Computed values

cubic La3AlO (Pm-3m, cubic) by r2SCAN+rVV10 -> mean on site force constant (La) 91 N/m, mean on site force constant (Al) 48 N/m, mean on site force constant (O) 115 N/m
rhombohedral BiZn2ScO6 (R3, rhombohedral) by r2SCAN -> mean on site force constant (Bi) 466 N/m, mean on site force constant (Zn) 137 N/m, mean on site force constant (Sc) 221 N/m, mean on site force constant (O) 181 N/m